Simulation summary

a-InGaZnO4, In atom (bonded to 5 O; 2.78 Å from the defect) at interstitial H (charge +1; as a hydroxyl; nearest metals Ga at 2.4 Å, Ga at 2.6 Å, In at 2.7 Å, In at 2.8 Å and In at 2.8 Å)
functional: DFT (r2SCAN)
remark: such values missed their lab check, which had only other elements; a learned potential made the glass
¹¹⁵In NQCC (C_Q): 265 MHz
quadrupole asymmetry parameter η: 0.21